{"compound": "NbCrSi", "space_group": "P-62m", "method": "r2SCAN", "total magnetic moment per atom [μB per atom]": 0.73}
{"compound": "NaSnTa2S4", "space_group": "R-3m", "method": "optB86b-vdW", "total magnetic moment per atom [μB per atom]": 0.00}
{"compound": "CsClF2", "space_group": "P4/mmm", "method": "r²SCAN+rVV10", "total magnetic moment per atom [μB per atom]": 0.00}
{"compound": "Ti₃Ca₂N₅", "space_group": "R-3m", "method": "r2SCAN", "total magnetic moment per atom [μB per atom]": 0.00}
{"compound": "Zn₂ThC₂", "space_group": "P-3m1", "method": "HSE06+D3", "total magnetic moment per atom [μB per atom]": 0.00}
{"compound": "BiPdBa", "space_group": "P6₃/mmc", "method": "r2SCAN", "total magnetic moment per atom [μB per atom]": 0.00}
{"compound": "WO₈P₂", "space_group": "C2/m", "method": "r²SCAN+rVV10", "total magnetic moment per atom [μB per atom]": 0.00}
{"compound": "Ta₂SiTe₂", "space_group": "R3m", "method": "r²SCAN+rVV10", "total magnetic moment per atom [μB per atom]": 0.00}
{"compound": "Pd₂HoSi₂", "space_group": "I4/mmm", "method": "r2SCAN", "remark": "4f moments left out", "total magnetic moment per atom [μB per atom]": 0.00}
{"compound": "cinnabar-type HgSe", "space_group": "P3₁21", "method": "r²SCAN+rVV10", "total magnetic moment per atom [μB per atom]": 0.00}
{"compound": "AlPd₅I₂", "space_group": "I4/mmm", "method": "r²SCAN+rVV10", "total magnetic moment per atom [μB per atom]": 0.00}
{"compound": "Tc3Al", "space_group": "P63/mmc", "method": "PBEsol", "total magnetic moment per atom [μB per atom]": 0.00}